Simulation summary

Q: What does SevenNet-l3i5 (machine-learned potential) give for RuCuAl4 in R-3m?
A: The C44 is 18.40 GPa.

Task: estimate the PET-MAD-S 1.6 (machine-learned potential) result for AgCuIn4 in I422.
Answer: C44 7.95 GPa

Q: What does r²SCAN give for K5Ca2P3 in I4/mmm?
A: The C44 is 14.18 GPa, the polycrystalline Poisson's ratio ν (Hill average) is 0.234, the polycrystalline longitudinal sound velocity is 4.865 km s⁻¹, the transverse sound velocity v_t of the polycrystalline aggregate is 2.867 km s⁻¹ and the elastic-constant Debye temperature T_D is 300.5 K.

Task: estimate the PET-OMAD-S (machine-learned potential) result for AuCuSn2 in P3m1.
Answer: C44 35.16 GPa and polycrystalline Poisson's ratio ν (Hill average) 0.350

Q: What does EAM (force field) give for CoNi2Cu in P4mm?
A: The C44 is 109.8 GPa, the polycrystalline Poisson's ratio ν (Hill average) is 0.301, the polycrystalline longitudinal sound velocity is 5.436 km s⁻¹, the transverse sound velocity v_t of the polycrystalline aggregate is 2.899 km s⁻¹ and the elastic-constant Debye temperature T_D is 431.4 K.

Task: estimate the PBE result for InGaAlAs3 in P3m1 (remark: doubtful).
Answer: C44 28.84 GPa, polycrystalline Poisson's ratio ν (Hill average) 0.269, Vickers hardness (empirical model) 4.666 GPa, polycrystalline longitudinal sound velocity 4.550 km s⁻¹, transverse sound velocity v_t of the polycrystalline aggregate 2.559 km s⁻¹ and elastic-constant Debye temperature T_D 287.7 K

Q: What does PET-MAD-S 1.6 (machine-learned potential) give for InAlSe3 in R32?
A: The C44 is 22.54 GPa, the highest Γ-point phonon frequency of the simulation cell is 295.4 1/cm, the polycrystalline Poisson's ratio ν (Hill average) is 0.334, the polycrystalline longitudinal sound velocity is 4.500 km s⁻¹, the transverse sound velocity v_t of the polycrystalline aggregate is 2.248 km s⁻¹ and the elastic-constant Debye temperature T_D is 263.6 K.

Q: What does Stillinger-Weber (force field) give for Cd2HgSeTe2 in P3m1?
A: The C44 is 17.84 GPa, the polycrystalline Poisson's ratio ν (Hill average) is 0.310, the polycrystalline longitudinal sound velocity is 3.294 km s⁻¹, the transverse sound velocity v_t of the polycrystalline aggregate is 1.727 km s⁻¹ and the elastic-constant Debye temperature T_D is 181.3 K.

Q: What does PBE give for InAlSbBi in R3m (remark: doubtful)?
A: The C44 is 18.02 GPa, the polycrystalline Poisson's ratio ν (Hill average) is 0.275, the polycrystalline longitudinal sound velocity is 3.382 km s⁻¹, the transverse sound velocity v_t of the polycrystalline aggregate is 1.884 km s⁻¹ and the elastic-constant Debye temperature T_D is 191.1 K.

Q: What does MACE-MPA-0+D3(BJ) (machine-learned potential) give for BiSbSTe2 in R3m?
A: The C44 is 24.85 GPa and the polycrystalline Poisson's ratio ν (Hill average) is 0.308.

Q: What does PET-OMAD-S (machine-learned potential) give for TaMoN2 in P3m1?
A: The C44 is 41.20 GPa, the polycrystalline Poisson's ratio ν (Hill average) is 0.400, the polycrystalline longitudinal sound velocity is 5.599 km s⁻¹, the transverse sound velocity v_t of the polycrystalline aggregate is 2.287 km s⁻¹ and the elastic-constant Debye temperature T_D is 334.5 K.

Task: estimate the PET-OMat-S (machine-learned potential) result for ordered CsSn0.5Ge0.5Br3 in P4/mmm.
Answer: C44 6.46 GPa

Task: estimate the MACE-MPA-0 (machine-learned potential) result for Ba2SrCl6 in P-62m.
Answer: C44 15.65 GPa, highest Γ-point phonon frequency of the simulation cell 214.9 1/cm, mixing enthalpy with respect to P-62m BaCl2 and P-62m SrCl2 -1.755 meV per atom, polycrystalline Poisson's ratio ν (Hill average) 0.310, polycrystalline longitudinal sound velocity 3.770 km s⁻¹ and transverse sound velocity v_t of the polycrystalline aggregate 1.977 km s⁻¹

Task: estimate the PET-OMAD-S (machine-learned potential) result for ZnSiSb2 in R3m.
Answer: C44 20.69 GPa

Task: estimate the PET-MAD-S 1.6 (machine-learned potential) result for ordered Ga0.5Al0.5Sb0.25As0.75 in P3m1.
Answer: C44 30.63 GPa and highest Γ-point phonon frequency of the simulation cell 373.7 1/cm

Q: What does MACE-MPA-0+D3(BJ) (machine-learned potential) give for BiSb3Se2Te4 in R3m?
A: The C44 is 23.39 GPa and the polycrystalline Poisson's ratio ν (Hill average) is 0.274.

Task: estimate the SevenNet-0 (machine-learned potential) result for B8N4AsP3 in R3m.
Answer: C44 88.77 GPa, highest Γ-point phonon frequency of the simulation cell 1030 1/cm and mixing enthalpy with respect to R3m B2NP and R3m B2NAs 1.906 meV per atom

Task: estimate the PET-OMat-S (machine-learned potential) result for Y3Si2I in P-3m1.
Answer: C44 29.84 GPa

Q: What does PET-OMAD-S (machine-learned potential) give for MoSiC2 in P3m1?
A: The C44 is 41.28 GPa and the polycrystalline Poisson's ratio ν (Hill average) is 0.354.

Task: estimate the GFN1-xTB (tight binding) result for ordered In0.5Ga0.5N in P3m1.
Answer: C44 31.31 GPa

Task: estimate the PET-OMat-S (machine-learned potential) result for ordered Sn0.75Ge0.25Se in R3m.
Answer: C44 28.65 GPa, highest Γ-point phonon frequency of the simulation cell 158.7 1/cm, polycrystalline Poisson's ratio ν (Hill average) 0.296, polycrystalline longitudinal sound velocity 3.195 km s⁻¹, transverse sound velocity v_t of the polycrystalline aggregate 1.719 km s⁻¹ and elastic-constant Debye temperature T_D 189.4 K

Task: estimate the MACE-MPA-0 (machine-learned potential) result for ordered Cd0.5Hg0.5Te0.875Se0.125 in P3m1.
Answer: C44 10.64 GPa, highest Γ-point phonon frequency of the simulation cell 147.9 1/cm and mixing enthalpy with respect to P3m1 CdHgTe2 and P3m1 CdHgSe2 0.063 meV per atom

Q: What does SevenNet-0 (machine-learned potential) give for K2TiF6 in P-3m1?
A: The C44 is 4.32 GPa, the polycrystalline Poisson's ratio ν (Hill average) is 0.349, the polycrystalline longitudinal sound velocity is 3.683 km s⁻¹, the transverse sound velocity v_t of the polycrystalline aggregate is 1.773 km s⁻¹ and the elastic-constant Debye temperature T_D is 237.4 K.

Task: estimate the PET-OMat-S (machine-learned potential) result for SnGe2SeTe2 in P3m1.
Answer: C44 21.21 GPa, polycrystalline Poisson's ratio ν (Hill average) 0.256, polycrystalline longitudinal sound velocity 3.006 km s⁻¹, transverse sound velocity v_t of the polycrystalline aggregate 1.723 km s⁻¹ and elastic-constant Debye temperature T_D 186.5 K